DFT results

TaSrP2O8 (space group C2/m), with the lattice vectors of SrVP2O8 by r2SCAN => lowest optical phonon at the zone centre (negative if imaginary) -40.25 cm⁻¹
InPdAgSc (space group F-43m) by r2SCAN => lowest optical phonon at the zone centre (negative if imaginary) 84.07 cm⁻¹
Mg4PbTe2Se3 (space group Cm) by r2SCAN => lowest optical phonon at the zone centre (negative if imaginary) 31.83 cm⁻¹, mean electronic relative permittivity 5.369, long-wavelength refractive index (mean over directions) 2.317
AlBN2 (space group P-4m2), under an applied pressure of 10 GPa by r2SCAN => lowest optical phonon at the zone centre (negative if imaginary) 448.2 cm⁻¹, mean lattice thermal conductivity at 300 K 149.3 W/(m K), lattice thermal conductivity across the c axis at 300 K 159.8 W/(m K), lattice thermal conductivity along the c axis at 300 K 128.2 W/(m K), mean lattice thermal conductivity at 300 K with a single isotope of each element 153.6 W/(m K)
Cu2Ba4Sb3P (space group Cm) by PET-MAD-S 1.6 (machine-learned potential) => lowest optical phonon at the zone centre (negative if imaginary) 55.57 cm⁻¹
IrMo3 (space group Pm-3n), uniaxial [111] strain of +2% by HSE12 => lowest optical phonon at the zone centre (negative if imaginary) 58.28 cm⁻¹
CdGaSbSe (space group R3m), on the lattice of CdGaAsSe by PBEsol => lowest optical phonon at the zone centre (negative if imaginary) 22.94 cm⁻¹
KSe (space group P63/mmc), with the lattice vectors of KTe by Hartree-Fock => lowest optical phonon at the zone centre (negative if imaginary) 16.47 cm⁻¹
RhKSe2 (space group R3m) by PET-OMAD-S (machine-learned potential) => lowest optical phonon at the zone centre (negative if imaginary) 98.62 cm⁻¹
CdCs3H5 (space group I4/mcm) by PBEsol => lowest optical phonon at the zone centre (negative if imaginary) 27.93 cm⁻¹, mean electronic relative permittivity 3.506, long-wavelength refractive index (mean over directions) 1.873, birefringence (extraordinary less ordinary index) 0.034
AlScN2 (space group Pmc21), uniaxial [010] strain of +1.5% by PBEsol => lowest optical phonon at the zone centre (negative if imaginary) 116.3 cm⁻¹, mean lattice thermal conductivity at 300 K 22.63 W/(m K), mean lattice thermal conductivity at 300 K with a single isotope of each element 22.63 W/(m K)
CdZnHg2STe3 (space group Amm2), -0.8% biaxial strain in the (001) plane by PET-OMat-S (machine-learned potential) => lowest optical phonon at the zone centre (negative if imaginary) 18.46 cm⁻¹
Hg3Cd3S2Se4 (space group P3m1) by r2SCAN => lowest optical phonon at the zone centre (negative if imaginary) 16.21 cm⁻¹
InCuPdHf (space group F-43m) by PET-OMat-S (machine-learned potential) => lowest optical phonon at the zone centre (negative if imaginary) 105.9 cm⁻¹
Cd4SnSe5 (space group I-4), ε_biax = +2% in the (001) plane by r2SCAN => lowest optical phonon at the zone centre (negative if imaginary) 36.27 cm⁻¹, mean electronic relative permittivity 7.082, long-wavelength refractive index (mean over directions) 2.661
GaZnPdRu (space group F-43m) by PBEsol => lowest optical phonon at the zone centre (negative if imaginary) 180.0 cm⁻¹, electron-phonon coupling constant λ 0.107, electrons' mean free path at 300 K 27.36 nm
Ca2Pd3Ga (space group R-3m) by HSE06 => lowest optical phonon at the zone centre (negative if imaginary) 80.75 cm⁻¹
Al2CuRu3 (space group P4/mmm) by PBEsol => lowest optical phonon at the zone centre (negative if imaginary) 131.5 cm⁻¹
CdLa2SiO6 (space group R-3), on the lattice of MgLa2SiO6 by r2SCAN => lowest optical phonon at the zone centre (negative if imaginary) -39.22 cm⁻¹, mean electronic relative permittivity 4.517, long-wavelength refractive index (mean over directions) 2.125, birefringence (extraordinary less ordinary index) -0.058
B1 YN, uniaxial [001] strain of -3% by PBEsol => lowest optical phonon at the zone centre (negative if imaginary) 116.9 cm⁻¹
Al7Co (space group Fm-3m) by SOGGA => lowest optical phonon at the zone centre (negative if imaginary) 95.74 cm⁻¹
B19 WIr (space group Pmma) by PET-OMat-S (machine-learned potential) => lowest optical phonon at the zone centre (negative if imaginary) 86.26 cm⁻¹
NiCo3Mo2 (space group P-6m2) by r2SCAN (remark: doubtful) => lowest optical phonon at the zone centre (negative if imaginary) 67.29 cm⁻¹
NaEu4Ba (space group P4/mmm) by PBEsol => lowest optical phonon at the zone centre (negative if imaginary) 28.37 cm⁻¹